{"formula": "the reaction SiH2OH* → SiH2* + OH* on Ru(0001)", "xc": "r2SCAN+rVV10//rev-vdW-DF2", "remark": "not checked against measurements; a bond is so stretched that an adsorbate may be little more than its pieces", "surface reaction energy ΔE, each adsorbate in its own cell [eV]": 0.67}